With DFT (r2SCAN), we obtain for orthorhombic Ni2Co5V (Pmmm) a formation enthalpy of -0.04 eV/atom.
Calculations on monoclinic NaGeVSiO6 (C2) with r²SCAN+U yield a magnetic moment per atom of 0.00 μB/atom.
Calculations on K2Ni2CoF9 (P3m1) with DFT (r2SCAN) yield a theoretical density of 3.96 g/cm3 and a cohesive energy of the solid of 4.16 eV/atom.
Calculations on cubic Cd2Sm (Fd-3m) with DFT-PBE (remark: 4f moments left out) yield a magnetic moment per atom of 0.00 μB/atom.
With DFT-PBE, we obtain for BaSnSiS4 (Ama2) a computed bandgap of 2.19 eV.
With DFT-PBE, we obtain for tetragonal TlKBr4 (I41/a) a theoretical density of 3.95 g/cm3, an E_hull (compound itself excluded from the hull) of 12 meV/atom and a cohesive energy of the solid of 2.34 eV/atom.
With DFT (r2SCAN), we obtain for tetragonal Li2O2 (P42/mnm) a magnetic moment per atom of 0.00 μB/atom.
With DFT-PBE, we obtain for rhombohedral WKF7 (R3m) a formation enthalpy of -2.78 eV/atom.
Calculations on rhombohedral Be2OsB3 (R3m) with DFT (r2SCAN) yield a computed bandgap of 0.00 eV.
With r²SCAN+rVV10, we obtain for orthorhombic AlKCs2As2 (Immm) a theoretical density of 3.37 g/cm3, an E_hull (compound itself excluded from the hull) of 98 meV/atom and a cohesive energy of the solid of 2.67 eV/atom.
Calculations on tetragonal Ni2TlSe2 (I4/mmm) (no spin) with DFT (r2SCAN) yield a formation enthalpy of -0.30 eV/atom.
Calculations on orthorhombic CoK2H7 (Imm2) with DFT-PBEsol yield a magnetic moment per atom of 0.00 μB/atom.
Calculations on trigonal Mo2InRbO8 (P-3m1) with hybrid DFT (HSE06) yield a magnetic moment per atom of 0.00 μB/atom.
Calculations on orthorhombic MnLi3O4 (Pmn21) with DFT (r2SCAN) (remark: the magnetic order is undecided) yield a magnetic moment per atom of 0.25 μB/atom.
With hybrid DFT (HSE06), we obtain for rhombohedral TiAl3ZnN5 (R3m) a computed bandgap of 2.17 eV.
Calculations on CsCoO2 (Cc) with r²SCAN+U yield a formation enthalpy of -1.38 eV/atom.
With DFT (r2SCAN), we obtain for rhombohedral RhPt2NaO6 (R3) a volume per atom of 13.9 Å³/atom.
Calculations on MgH2SO4F2 (P21/c) with HSE06+D3 yield a magnetic moment per atom of 0.00 μB/atom.
Calculations on orthorhombic Ag2CaSrP2 (Pnnm) with hybrid DFT (HSE06) yield a volume per atom of 22.3 Å³/atom.
With DFT (r2SCAN), we obtain for monoclinic VCuO3 (C2/m) a formation enthalpy of -1.85 eV/atom.
Calculations on Cu4TiSe4 (I-42m) with r²SCAN+rVV10 yield a modulus of elasticity in shear of 32.6 GPa and a Young's modulus of 85.3 GPa.
With DFT-PBE, we obtain for tetragonal CuEuAs (I41md) a theoretical density of 7.56 g/cm3, an E_hull (compound itself excluded from the hull) of 25 meV/atom, a cohesive energy of the solid of 3.65 eV/atom and a density of states at the Fermi energy of 0.80 per eV per atom.
Calculations on hexagonal In3Au2PtLu3 (P-62m) with DFT (r2SCAN) yield a modulus of elasticity in shear of 50 GPa and a Young's modulus of 130 GPa.
Calculations on monoclinic Cs4Mo2O9 (Cm) with r²SCAN+U yield a computed bandgap of 2.35 eV.
With r²SCAN+rVV10, we obtain for orthorhombic BiCaS2Cl (Pnma) a formation enthalpy of -1.56 eV/atom.
With DFT-PBEsol, we obtain for rhombohedral NbSn2ScO6 (R3m) a volume per atom of 13.6 Å³/atom.
With hybrid DFT (HSE06), we obtain for hexagonal NbBeKO4 (P63) a computed bandgap of 6.09 eV.
Calculations on monoclinic Bi3Cs5B2S10 (P2/m) with r²SCAN+rVV10 yield a volume per atom of 29.1 Å³/atom.
With DFT-PBE, we obtain for rhombohedral Sc4Ba3O9 (R-3) a computed bandgap of 3.63 eV.
Calculations on Lu3TaO7 (P-1) with r²SCANh yield a computed bandgap of 4.73 eV.
Calculations on NaH2PO4 (Fdd2) with PBE0 yield a computed bandgap of 8.16 eV.
With DFT-PBE, we obtain for Na2MgO2 (P-3m1) a volume per atom of 15.1 Å³/atom.